In-Ga-Zn oxide (amorphous, 1:2:1 metal atomic ratio), O atom (neighbours Ga at 1.83 Å (which has 4 O), Ga at 1.87 Å (4 O), Zn at 1.93 Å (4 O)), quenched sample no. 7, free of defects, convolved with a 1 eV broadening function, energies calibrated on the observed peak of ZnO by LAK with a full core hole on r2SCAN geometries (remark: such values missed their lab check; a learned potential made the glass) → onset of the O K-edge absorption (where the cross-section reaches 0.25 Mb) 533.03 eV, centroid of the O K-edge absorption (over 528 to 548 eV) 538.58 eV, peak energy of the O K-edge absorption (1st of 2 peaks) 535.6 eV, peak energy of the O K-edge absorption (2nd of 2 peaks) 543.7 eV
amorphous In-Ga-Zn oxide (In:Ga:Zn = 4:2:3), O atom (neighbours Ga at 1.83 Å (which has 4 O), Zn at 1.96 Å (4 O), In at 2.10 Å (5 O)), defect-free, quenched sample 6, 1 eV broadening, energy scale calibrated to ZnO's measured peak by r2SCAN with a full core hole (remark: such values missed their lab check; a learned potential made the glass) → onset of the O K-edge absorption (where the cross-section reaches 0.25 Mb) 532.01 eV, centroid of the O K-edge absorption (over 528 to 548 eV) 538.48 eV, peak energy of the O K-edge absorption (1st of 4 peaks) 535.0 eV, peak energy of the O K-edge absorption (2nd of 4 peaks) 538.4 eV, peak energy of the O K-edge absorption (3rd of 4 peaks) 541.1 eV, peak energy of the O K-edge absorption (4th of 4 peaks) 545.5 eV
amorphous In-Ga-Zn oxide (In:Ga:Zn = 1:3:2), O atom (neighbours Ga at 1.94 Å (which has 4 O), Zn at 1.98 Å (4 O), Ga at 1.99 Å (6 O); 2.19 Å from the defect) at an O vacancy (charge 0; the missing O was bonded to 3 Ga; nearest metals Ga at 1.6 Å, Ga at 2.5 Å, Zn at 2.6 Å, Ga at 2.6 Å and Ga at 3.3 Å), 1 eV broadening, energy scale calibrated to ZnO's measured peak by LAK with a full core hole on r2SCAN geometries (remark: such values missed their lab check; a learned potential made the glass) → onset of the O K-edge absorption (where the cross-section reaches 0.25 Mb) 531.72 eV, centroid of the O K-edge absorption (over 528 to 548 eV) 538.47 eV, peak energy of the O K-edge absorption (1st of 3 peaks) 533.9 eV, peak energy of the O K-edge absorption (2nd of 3 peaks) 536.2 eV, peak energy of the O K-edge absorption (3rd of 3 peaks) 540.3 eV
amorphous In-Ga-O with In:Ga = 1:5, O atom (neighbours Ga at 1.91 Å (which has 5 O), Ga at 2.02 Å (5 O), In at 2.05 Å (6 O), In at 2.23 Å (6 O)), quenched sample no. 3, free of defects, convolved with a 1 eV broadening function, energies calibrated on the observed peak of ZnO by r2SCAN with a full core hole (remark: such values missed their lab check; a learned potential made the glass) → onset of the O K-edge absorption (where the cross-section reaches 0.25 Mb) 532.55 eV, centroid of the O K-edge absorption (over 528 to 548 eV) 538.85 eV, peak energy of the O K-edge absorption (1st of 3 peaks) 534.4 eV, peak energy of the O K-edge absorption (2nd of 3 peaks) 537.8 eV, peak energy of the O K-edge absorption (3rd of 3 peaks) 539.9 eV
In-Ga-Zn oxide (amorphous, 2:2:1 metal atomic ratio), O atom (neighbours Ga at 1.83 Å (which has 4 O), Zn at 1.92 Å (4 O), In at 2.07 Å (5 O)), quenched sample no. 7, free of defects, convolved with a 1 eV broadening function, energies calibrated on the observed peak of ZnO by r2SCAN with a full core hole (remark: such values missed their lab check; a learned potential made the glass) → onset of the O K-edge absorption (where the cross-section reaches 0.25 Mb) 531.97 eV, centroid of the O K-edge absorption (over 528 to 548 eV) 538.58 eV, peak energy of the O K-edge absorption (1st of 2 peaks) 537.1 eV, peak energy of the O K-edge absorption (2nd of 2 peaks) 542.5 eV
amorphous In-Ga-Zn oxide (In:Ga:Zn = 5:1:6), O atom (neighbours Zn at 1.95 Å (which has 4 O), Zn at 1.98 Å (4 O), In at 2.13 Å (5 O), Zn at 2.21 Å (4 O); 2.35 Å from the defect) at an O vacancy (charge +2; the missing O was bonded to 2 In and 2 Zn; nearest metals In at 2.2 Å, Zn at 2.5 Å, Zn at 2.5 Å, Zn at 2.9 Å and Zn at 3.2 Å), 1 eV broadening, energy scale calibrated to ZnO's measured peak by r2SCAN with a full core hole (remark: such values missed their lab check; a learned potential made the glass; includes a lasting rearrangement of the glass) → onset of the O K-edge absorption (where the cross-section reaches 0.25 Mb) 531.77 eV, centroid of the O K-edge absorption (over 528 to 548 eV) 538.15 eV, peak energy of the O K-edge absorption (1st of 2 peaks) 534.5 eV, peak energy of the O K-edge absorption (2nd of 2 peaks) 547.2 eV
am-InGaZnO4, O atom (neighbours Ga at 1.87 Å (which has 4 O), In at 2.09 Å (6 O), In at 2.22 Å (6 O)), quenched sample no. 8, free of defects, convolved with a 1 eV broadening function, energies calibrated on the observed peak of ZnO by LAK with a full core hole on r2SCAN geometries (remark: such values missed their lab check; a learned potential made the glass) → onset of the O K-edge absorption (where the cross-section reaches 0.25 Mb) 531.49 eV, centroid of the O K-edge absorption (over 528 to 548 eV) 538.53 eV, peak energy of the O K-edge absorption (1st of 3 peaks) 533.2 eV, peak energy of the O K-edge absorption (2nd of 3 peaks) 536.9 eV, peak energy of the O K-edge absorption (3rd of 3 peaks) 545.3 eV
amorphous In2O3, O atom (neighbours In at 2.08 Å (which has 4 O), In at 2.11 Å (5 O), In at 2.17 Å (6 O)), defect-free, quenched sample 7, 1 eV broadening, energy scale calibrated to ZnO's measured peak by r2SCAN with half a core hole (remark: such values missed their lab check; a learned potential made the glass) → onset of the O K-edge absorption (where the cross-section reaches 0.25 Mb) 530.88 eV, centroid of the O K-edge absorption (over 528 to 548 eV) 537.92 eV, peak energy of the O K-edge absorption (1st of 2 peaks) 533.2 eV, peak energy of the O K-edge absorption (2nd of 2 peaks) 537.7 eV